Computed values

Compound	Symmetry	System	Theory	Remark	Result
ordered ZnS0.875Se0.125	No. 156	P = 10 GPa	MACE-MPA-0 (machine-learned potential)	-	V/N 18.5 A^3/atom
Pb2TiSnO6	No. 107	-	DFT (r2SCAN)	-	reciprocal of the direction-averaged inverse hole effective mass 0.650 m0
CsRbI2	P-3m1	on the lattice of CsRbBr2	MACE-MPA-0 (machine-learned potential)	without LO-TO splitting	maximum zone-center phonon frequency (no LO-TO splitting) 95 1/cm
TaPt2Si3	No. 26	-	DFT (LDA)	-	density of states N(E) averaged over approximately E_F ± 0.4 eV 0.284 states/eV per atom